DFT results

Within r2SCAN0, Bi11AsF36 [C2] is found to have an average volume per atom of 13 Å3/atom.
The (110) surface of Sc2WO6 [P42/mnm] was studied in r²SCAN, where its ionization potential (IP) equals 7.4 eV.
Within r2SCAN+rVV10, CdIn2SnAs4 [I-4] is found to have an average volume per atom of 28 Å3/atom.
Ba2CuO2Cl [R-3m] was studied in r²SCAN, where its D_calc equals 4.48 g cm⁻³, its ΔE vs. competing phases equals -38 meV atom⁻¹ and its cohesive energy per atom equals 4.83 eV per atom.
Within r2SCANh, Ca2GaPbN [P2_1/m] is found to have a D_calc of 5.65 g cm⁻³ and a ΔE vs. competing phases of 34 meV atom⁻¹.
Be2SnGeP4 [I-4] was studied in the study of doping limits (r2SCAN+rVV10, against HSE06's band edges), where its E_C − E_F at the n-type doping limit equals 0.11 eV and its p-type doping limit relative to the valence band maximum equals -0.13 eV.
Zr2Co3Ga (10-11) [P6_3/mmc] was studied in r²SCAN, where its specific surface energy equals 2.1 J/m2.
Within r²SCAN, NaTa3O8 (011) [Ibam] is found to have a H2 adsorption energy ΔE_ads in the molecular state from r2SCAN of -0.10 eV.
Within r2SCAN0, Y16Al15MoO48 [P-1] (remark: the magnetic order is undecided) is found to have a magnetic moment per atom of 0.0 Bohr magnetons per atom.
The (100) surface of Ho2MgTe4 [Fd-3m] was studied in r2SCAN+rVV10, where its specific surface energy equals 0.5 J/m2.
Within r²SCAN, Tc3NiP4 (010) [Pm] (slab: large) is found to have a r2SCAN-calculated nitrogen adsorption energy ΔE_N of -0.32 eV, a r2SCAN-calculated oxygen adsorption energy ΔE_O of -0.04 eV and a difference in adsorption energies (N minus O) at the r²SCAN level of -0.281 eV.
InAl4Sb5 [Imm2] was studied in r2SCAN+rVV10, where its ΔH_f equals -0.2 eV per atom.
Co2PdTa4Se12 [C2/m] was studied in r2SCAN+rVV10, where its average volume per atom equals 21 Å3/atom.
In replacing Se in bismuth(III) selenite [P2_1/c] was studied in the study of a defect (r2SCAN, against HSE06's band edges), where its defect formation energy at mid-gap under the most favorable growth conditions equals 2.23 eV.
Within HSE06 with spin-orbit coupling where it matters, over all directions, Bi3NbO7 [C2221] is found to have an effective mass of electrons of 0.78 m_0.
Within r2SCAN+rVV10, Y2CuS [Cmcm] is found to have a D_calc of 5.32 g cm⁻³, a ΔE vs. competing phases of -13 meV atom⁻¹, a cohesive energy per atom of 5.27 eV per atom and a density of states at the Fermi level of 0.50 per eV per atom.